Computed values

Crystal, Space group, Case, Method, Result
CuGa2Si2, No. 63, -, DFT-r2SCAN, D_calc 5.02 g/cm3; formation energy with respect to competing phases 47 meV atom⁻¹; crystal binding energy relative to isolated atoms 3.79 eV per atom; total DOS at the Fermi energy 0.17 per eV per atom
LaYCo4B4 (001) surface, No. 123, NSP calculation, DFT-r2SCAN, work function φ 2.1 eV
MnFe3In4O12, No. 15, -, r2SCAN+U+rVV10, E(lowest collinear) − E(spin spiral) 0.0 meV per magnetic atom; proportion of the spin-twist energy penalty cancelled by competing interactions 25 %; angular deviation δθ from collinearity for the nearest twisted spin pair in the magnetic spiral 0.00 deg; turn angle per unit length of the magnetic spiral 0 ° per nm
Cu5AlO3S, P4mm, -, r2SCAN+rVV10, D_calc 6.16 g/cm3; formation energy with respect to competing phases 344 meV atom⁻¹; crystal binding energy relative to isolated atoms 4.44 eV per atom; total DOS at the Fermi energy 0.17 per eV per atom